DFT results

PBEsol on rescaled r²SCAN geometries gives the F–vacancy complex in Nb (Im-3m, No. 229) (F coordination: 5 Nb, incl. E<sub>f</sub>(vacancy), F source: F<sub>2</sub> gas) (remark: not checked against measurements) a solution energy without ZPE correction of -0.65 eV and a ZPE-corrected solution energy (ZPE from r2SCAN) of -0.64 eV.
optB88-vdW//rev-vdW-DF2 predicts that SiI<sub>2</sub>N(CH<sub>3</sub>)<sub>2</sub>* → N(CH<sub>3</sub>)<sub>2</sub>* + SiI<sub>2</sub>* on Si/Ti-terminated Ti<sub>5</sub>Si<sub>3</sub>(0001) (remark: not checked against measurements; the program warned about an electronic state) has a Δ<sub>r</sub>E for separately adsorbed species of -0.17 eV.
r2SCAN meta-GGA predicts that Sb migration by the vacancy mechanism in Hf (P63/mmc) (on Hf's site, paired with a vacancy of Hf) (remark: not checked against measurements) has a migration barrier within the (001) plane of 1.04 eV, an upper bound on the migration barrier for three-dimensional diffusion of 1.30 eV, a highest transition-state energy among the impurity hops, referenced to the ground-state impurity–vacancy complex of 0.95 eV and an impurity–vacancy binding energy (positive if attractive) of 0.31 eV.
r2SCAN meta-GGA predicts that a freestanding [001]-oriented nanowire, 0.86 nm in diameter, of IrSi (Pnma, No. 62) (modeled as a periodic Ir<sub>13</sub>Si<sub>13</sub> cell of 26 atoms) has a mean change in bond length after relaxation, relative to the as-cut structure of -0.9 % and a maximum internuclear distance across the wire of 7.4 Å.
GGA-PBEsol predicts that the band of the O-H stretch of OH bonded to Hf (the 3rd highest in wavenumber of 3 such; one mode per cell) at the reacting site after the step O-Hf(C5H5)(OH)2* + H2O → O-Hf(OH)3* + CpH (earlier: HfCp(NMe2)3 binds at O-H and loses NMe2 as HNMe2, then H2O replaces the grafted group's NMe2 with OH, releasing HNMe2 (twice)) on low-cristobalite SiO<sub>2</sub>(101) (single-silanol coverage: 4.9 nm⁻²) (supercell cross-section 1.6 nm²) (remark: the product may have lower forms) has a mean bond distance of the stretching bonds of 0.972 Å.
HISS predicts that N-on-O substitution near the SiO<sub>2</sub>/polar Al<sub>0.25</sub>Ga<sub>0.75</sub>N interfaces (5.5 Å into the amorphous SiO2 from interface 2, the N face, (000-1), of Al0.25Ga0.75N against SiO2, at a site bonded to 2 Si, Fermi level at the VBM of Al0.25Ga0.75N, against N2 molecules and O2 molecules) (remark: one site in one model; not converged with the cell's size; an unsure charge correction; not checked against measurements) has a ΔE<sub>f</sub>, charge state +3 of 0.44 eV.
DD-PBE0 on HSE06 geometries gives the Mn<sub>Ga</sub>-F<sub>i</sub> associate in wurtzite GaN (P6<sub>3</sub>mc, No. 186) (charge 0, spin 3/2, about Cs symmetry, nucleus: Mn with 1 F at 1.82 Å and 4 N at 1.92 to 2.02 Å, part of the defect and with the most spin) a Voronoi spin population of the atom of 3.138 electrons.
PBEsol + non-self-consistent spin-orbit coupling on rescaled r²SCAN geometries predicts that a freestanding 3.05-nm-thick (112)-oriented thin film of Al<sub>3</sub>Hf (I4/mmm, No. 139) (D0₂₂ structure, 13 atomic layers, 300 K, current along [1-10]) (remark: not checked against measurements) has a width-normalised Sharvin conductance G<sub>Sh</sub>/W of 11.3 G₀/nm, an area-specific ballistic conductance G<sub>bal</sub>/A of 0.288 ×10¹⁵ S/m², a ballistic conductance per unit area relative to bulk of 0.631 and a conductivity relative to bulk at the same constant relaxation time of 0.398.
RPBE on rescaled r²SCAN geometries gives a freestanding 0.36-nm-thick (101)-oriented thin film of Os<sub>2</sub>Al<sub>3</sub> (I4/mmm, No. 139) (6 atomic planes thick, aluminum outermost on each side, initially 0.59 Å from the aluminum plane beneath, conduction along [010] at 300 K) (remark: not checked against measurements) a ballistic conductance per width G/W at -0.2 eV relative to the Fermi level of 1.69 G₀/nm, a ballistic conductance per width G/W at -0.1 eV relative to the Fermi level of 2.52 G₀/nm, a ballistic conductance per width G/W at +0.1 eV relative to the Fermi level of 2.20 G₀/nm and a ballistic conductance per width G/W at +0.2 eV relative to the Fermi level of 1.48 G₀/nm.
r2SCAN meta-GGA gives the S<sub>Si</sub>-Te<sub>Si</sub> associate in Si-I (minimum-energy configuration at every charge state) a relaxation volume in charge state 0 of 10.4 Å³, a slope of the defect formation energy versus biaxial strain in the (001) plane (tensile positive) for charge state 0 of -80 meV/%, a minimum ∂E<sub>form</sub>/∂ε over orientations, uniaxial tension along [110] with lateral relaxation, charge state 0 of -51 meV/% and a dE_f/dε for uniaxial stress ∥ [110] (ε > 0 in tension, q = 0, max. over orientations) of -24 meV/%.
HSE06 hybrid DFT gives a Si vacancy near the interface of nitrided SiO2 on Si0.75Ge0.25(110) strained to Si (8.5 Å into the Si0.75Ge0.25 from interface 1, at a site bonded to 3 Ge + 1 Si) (remark: one site in one model; this method missed its lab check) a position of the vertical 0 → -1 level above the top of the valence band of Si<sub>0.75</sub>Ge<sub>0.25</sub> of 0.68 eV, an ionic relaxation energy in charge state -1 after a vertical transition from charge state 0 of 0.15 eV, a position of the vertical -1 → 0 level above the top of the valence band of Si<sub>0.75</sub>Ge<sub>0.25</sub> of 0.34 eV, an ionic relaxation energy in charge state 0 after a vertical transition from charge state -1 of 0.19 eV and a ΔQ between the relaxed geometries of charge states 0 and -1 of 12.7 amu^½ Å.
LAK on r²SCAN geometries predicts that a Ga atom (bonded to 4 O; 3.96 Å from the defect) at an O vacancy (charge 0; the missing O was bonded to 3 In and 1 Ga; nearest metals Ga at 1.6 Å, In at 1.8 Å, In at 2.6 Å, In at 2.7 Å and Ga at 3.2 Å) in amorphous 1:4:1 indium-gallium-zinc oxide (remark: such values missed their lab check; a learned potential made the glass) has a ⁷¹Ga quadrupole coupling constant (C_Q) of 26.8 MHz.